Simulation summary

| crystal | symmetry | functional | energy of mixing from Cu2CdSnSe4 and Cu2CdSnS4 in the I-42m structure [meV/atom] |
|---|---|---|---|
| SnCdCu2SeS3 | No. 8 | r²SCAN+D3(BJ)+SOC | 2.460 |